First-principles data

With HSE06 hybrid DFT, we obtain for HgGa4Sb4Te (No. 8) a calculated energy gap of 0.62 eV.
Calculations on GaAlBi2 (No. 122) with r2SCAN+rVV10 yield an average volume per atom of 31.7 A^3/atom.
Calculations on La2Sc2O (P4/mmm) with r2SCAN meta-GGA yield a shear modulus G of 45 GPa and a Young's modulus E of 109 GPa.
Calculations on Ti4TaAl3 (No. 123) with r2SCAN meta-GGA yield a minimum anti-site pair energy of 0.10 eV.
Calculations on a CaMgCu4(110) slab (No. 216) with r2SCAN meta-GGA yield a specific surface energy of 1.17 J m⁻².
Calculations on the (110) surface of Mg4Te3S (I-42m) with HSE06, as a correction to r2SCAN+rVV10 (remark: from the mean of two faces 0.5 eV apart) yield an ionization energy (HSE06) of 6.38 eV and a hybrid-functional (HSE06) electron affinity at the most stable facet of 3.23 eV.
Calculations on Cd2Si2AsP3 (No. 5) with r2SCAN+rVV10 yield a calculated density of 4.30 g/cm^3, an E_hull (compound itself excluded from the hull) of 3 meV atom⁻¹ and a cohesive energy Ec of 3.50 eV atom⁻¹.
Calculations on HfN (P63/mmc) with r2SCAN meta-GGA yield a shear modulus G of 190 GPa and a Young's modulus E of 463 GPa. As measured, HfN (Fm-3m) has a shear modulus of 141 GPa (isotropic average) and a Young's modulus of 420 GPa (ceramic, 298 K, 5% porosity).